[transition-state theory with Eckart tunneling on ωB97M-V//ωB97X-D3(BJ)] gas-phase ligand exchange MoHCp(CO)3 + AlCl3 → MoCpCl(CO)3 + AlHCl2 (remark: not checked against measurements): decadic logarithm of the fraction of reactive collisions in the infinite-pressure limit at 100 °C = -14.9, decadic logarithm of the fraction of reactive collisions in the infinite-pressure limit at 200 °C = -12.8, decadic logarithm of the fraction of reactive collisions in the infinite-pressure limit at 300 °C = -11.5, decadic logarithm of the fraction of reactive collisions in the infinite-pressure limit at 400 °C = -10.6
[transition-state theory with Eckart tunneling on ωB97M-V//ωB97X-D3(BJ)] gas-phase abstraction MoH2(EtCp)2 + NH2 → MoH(EtCp)2 + NH3 (remark: not checked against measurements; overstated, as the saddle lies below the reactants): decadic logarithm of the fraction of reactive collisions in the infinite-pressure limit at 100 °C = -2.9, decadic logarithm of the fraction of reactive collisions in the infinite-pressure limit at 200 °C = -3.2, decadic logarithm of the fraction of reactive collisions in the infinite-pressure limit at 300 °C = -3.3, decadic logarithm of the fraction of reactive collisions in the infinite-pressure limit at 400 °C = -3.4